{"compound": "CuB2C8N8", "system": "sheet", "method": "DFT-PBEsol", "ionization potential (IP) [eV]": 8.73}
{"compound": "magnesium aluminate spinel", "system": "In_Mg defect, 1 in 8", "method": "HISS", "calculated widest band gap in the vicinity of the Fermi level [eV]": 5.777, "calculated E_LUMO − E_HOMO [eV]": 1.343, "net μ_spin per cell [Bohr magnetons]": 1, "largest on-site spin moment [Bohr magnetons]": 0.170}
{"compound": "scandium oxychloride", "space_group": "Pmmn", "system": "free-standing 2D crystal, 1 layer", "method": "rVV10", "ΔEf [eV atom⁻¹]": -3.13}
{"compound": "Ga2Co5Fe", "space_group": "I4/mmm", "system": "Ge_Ga defect, 1 in 8", "method": "r2SCAN+rVV10", "remark": "doubtful: it includes the strain energy of another functional's geometry", "substitution energy [eV]": 0.43}
{"compound": "Zr2ScP", "space_group": "Cmcm", "system": "(010) slab, 10.4 Å film", "method": "DFT-r2SCAN", "surface energy per unit area [J/m^2]": 1.55}
{"compound": "Sn2Ge2SSe7", "space_group": "P3m1", "system": "neutral Ge_Se defect (site 1 of 7), 36-atom cell, from the pure elements", "method": "PBEsol+D3(BJ)", "remark": "doubtful: it includes the strain energy of another functional's geometry", "formation energy E_f [eV]": 0.39}
{"compound": "ZrHf2N2", "space_group": "R3m", "system": "(11-20) slab, 11.2 Å film", "method": "DFT-PBEsol", "density of states within about 0.2 eV of the Fermi energy [states/eV per atom]": 0.646}
{"compound": "Ba3SiO5", "space_group": "I4/mcm", "system": "Ru substituting for Si, 1 in 4", "method": "DFT-HSE06", "substitution energy [eV]": 8.24}
{"compound": "α-tellurium dioxide", "system": "Mn_Te defect, 1 in 16", "method": "DFT-r2SCAN", "remark": "doubtful", "substitution energy [eV]": -1.18}
{"compound": "NiHf6Se2", "space_group": "P-62m", "system": "(10-10) slab, 19.0 Å film", "method": "BLYP", "work function Φ [eV]": 3.43}
{"compound": "Al4Ga4P5As3", "space_group": "Pmm2", "system": "neutral P_Ga defect (site 2 of 4), 32-atom cell, from the pure elements", "method": "DFT-HSE06", "remark": "doubtful: it includes the strain energy of another functional's geometry", "formation energy E_f [eV]": 3.06}
{"compound": "ZrTi3Ta6Si8", "space_group": "P1", "method": "DFT-PBEsol", "volume [Å^3/atom]": 15.6}